DFT results

| compound | symmetry | method | result |
|---|---|---|---|
| Ga2BaSi2 | Cmcm, no. 63 | DFT (r2SCAN) | absorption cross section per unit volume of a small sphere in water from 400 to 700 nm 7.4 μm²/μm³; absorption cross section per unit volume of a small sphere in water from 700 to 1350 nm 2.8 μm²/μm³ |
| Ti2TaGe2 | P4/mbm | DFT (r2SCAN) | average partial charge on titanium by Bader partitioning 1.24 e; average partial charge on tantalum by Bader partitioning 0.31 e; average partial charge on germanium by Bader partitioning -1.39 e |
| KBaScF6 | P-31c | DFT (r2SCAN) | average Bader volume of K 19.4 Å³; average Bader volume of Ba 27.1 Å³; average Bader volume of Sc 8.2 Å³; average Bader volume of F 18.2 Å³ |
| Sr3AgAl3 | C2/m | DFT (r2SCAN) | ρ × λ (worst axis) 47.4 ×10⁻¹⁶ Ω m² |
| C17H19ClN2O3 | C2, no. 5 | r²SCAN+rVV10 | electric field gradient Vzz at N -4.00 ×10²¹ V/m²; ηQ(N) 0.09; N NQCC (absolute value) 1.98 MHz; highest N NQR frequency 1.53 MHz; electric field gradient Vzz at Cl 2.25 ×10²¹ V/m²; ηQ(Cl) 0.12 |
| Au3Pt2Sr | P6/mmm, no. 191 | DFT (r2SCAN) | bulk modulus 129 GPa |
| P2Se | P21/m, no. 11 | r²SCAN+rVV10 | conduction-band effective mass along b 0.13 m_0; electron effective mass along a direction 19° from [10−1] 0.42 m_0; electron effective mass along a direction 2° from [101] 0.60 m_0 |
| Co2Ba3O8 | R-3m, no. 166 | r²SCAN+U | elastic tensor component C11 118 GPa; elastic tensor component C12 57.9 GPa; elastic tensor component C13 52.0 GPa; elastic tensor component C33 142 GPa; elastic tensor component C44 36.9 GPa; elastic tensor component C14 -7.7 GPa |
| USr2Rb2S6 | C2/m, no. 12 | r²SCAN+rVV10 | hole effective mass along [010] 1.5 m_0; effective mass of holes at 5° to the bc-plane normal 2.1 m_0; hole effective mass at 5° from the c axis 5.3 m_0 |
| HfZnF6 | R-3, no. 148 | r²SCAN shifted to the HSE06 gap | photon energy at which the direct absorption coefficient reaches 1 μm⁻¹ 9.25 eV; calculated energy difference ΔE (absorption onset minus band gap) 0.57 eV; photon energy at which the direct absorption coefficient reaches 10 μm⁻¹ 9.40 eV; direct-transition absorption coefficient α(589 nm) 0.00 per μm; maximum theoretical PV efficiency for a 0.5-micrometer-thick absorber (direct absorption only) 0.0 % |
| AgCuPd2Mg4 | R-3m, no. 166 | DFT (r2SCAN) | wavelength of the dip in reflectivity 530 nm; reflectance at the dip 55 % |
| Sr4CrRe2O12 | R-3m | r²SCAN+U | 3d orbital population per Cr atom (occupied states) 4.1; chromium 3d band centre (filled states only, Fermi level at zero) -3.84 eV; 5d orbital population per Re atom (occupied states) 4.0; rhenium 5d band centre (filled states only, Fermi level at zero) -7.16 eV; 2p orbital population per O atom (occupied states) 5.0; oxygen 2p band centre (filled states only, Fermi level at zero) -4.81 eV |
| silver(II) fluorosulfate | P21/c, no. 14 | DFT (r2SCAN) | net magnetic moment μ 0.1 Bohr magnetons per atom |
| C14H10Cl2O2 | P-1, no. 2 | r²SCAN+rVV10 | hull distance 224 meV atom⁻¹; cohesive energy of the solid 5.15 eV atom⁻¹; mass per unit volume 1.64 g/cc |
| CaAg3Cs4F12 | Im-3m, no. 229 | DFT (r2SCAN) | volume per atom 18 Å³/atom |
| Zn2Cu2MgSr | P-3m1, no. 164 | DFT (r2SCAN) | average partial charge on strontium by Bader partitioning 1.38 e; average partial charge on magnesium by Bader partitioning 1.56 e; average partial charge on copper by Bader partitioning -0.87 e; average partial charge on zinc by Bader partitioning -0.59 e |